Calculated properties

With linear response in r2SCAN, we obtain for Rb₂Nb₄O₅F₂ (No. 139) an electron-phonon coupling constant λ (r2SCAN) of 0.22. With hybrid DFT (HSE06), we obtain for CsAg₂VO₄ (No. 121) a calculated energy band gap of 3.0 eV. With DFT (r2SCAN), we obtain for Zr₄SBr₂ (No. 160) a magnetization M of 0.0 μ_B/atom. Calculations on KCaRh₄As₄ (No. 65) with DFT (r2SCAN) yield a width of the energy window where the principal components of Re ε differ in sign of 0.00 eV, a chroma C* of 5, a CIELAB L* of 73, an a* (+ red, − green) of -3, a yellowness (b*) of 4 and a lowest principal plasma energy of 3.29 eV. Calculations on Pd₃W₄Se₄S₁₀ (No. 5) with optB86b-vdW yield a density of 6.61 g/cm3 and an energy above the convex hull of competing phases of 44 meV/atom. Calculations on Mg2IrH7 (Fm-3m) with DFT (r2SCAN) yield a formation enthalpy of -0.2 eV per atom. Calculations on CdThSe₃ (No. 63) with DFT (r2SCAN) yield a magnetization M of 0.0 μ_B/atom. Calculations on KSn₂I₅ (No. 140) with r2SCAN+rVV10 yield an electron effective mass for density of states calculations of 0.85 m0, an effective electron mass m_n* in the direction of lowest mass of 0.21 m0, a splitting between the lowest and next conduction bands at the conduction band minimum of 0.64 eV, a DOS effective mass m_d* for holes of 4.74 m0, a m_h* along the lightest direction of 1.41 m0 and an effective hole mass m_h* along the direction of largest mass of 2.50 m0. Calculations on LiGd₂S₃ (No. 15) with DFT (r2SCAN) yield a formation enthalpy of -2.1 eV per atom. Calculations on Ag₂Sb₄Te₃ (No. 164) with DFT (r2SCAN) yield an average C_abs/V of a small sphere in water (λ = 700–1350 nm) of 3.0 μm² per μm³ and an average C_abs/V of a small sphere in water (λ = 400–700 nm) of 11.9 μm² per μm³. Calculations on LiLuTl₂ (No. 123) with DFT (r2SCAN) yield a volume of 23 Å3/atom. Calculations on Ba₂PdAl₇ (No. 99) with DFT (r2SCAN) yield an average C_abs/V of a small sphere in water (λ = 700–1350 nm) of 5.5 μm² per μm³ and an average C_abs/V of a small sphere in water (λ = 400–700 nm) of 14.3 μm² per μm³. With r2SCAN+rVV10, we obtain for ordered Na₀.₅Li₀.₅AlTe₂ (No. 82) a density of 3.88 g/cm3, an energy above the convex hull of competing phases of 21 meV/atom and a cohesive energy (E_coh) of 3.33 eV per atom. Calculations on VO(AsO₄) (vanadyl arsenate) (No. 85) with r2SCAN, of the electrons alone, at long wavelengths yield a n_max − n_min of 0.418 and an optical index n of 2.120. With DFT (r2SCAN), we obtain for BaIn₂Ga₂ (No. 139) a density of 6.50 g/cm3, an energy above the convex hull of competing phases of 1 meV/atom, a cohesive energy (E_coh) of 3.01 eV per atom and a density of states at the Fermi level of 0.19 per eV per atom. Calculations on RhAs2 (Pa-3) (wavelength: 800, thickness: 10) with PBEsol, for the best-conducting or the mean polarisation yield an E_pl of the lowest plasmon mode (best-conducting or average polarization) of 22.46 eV.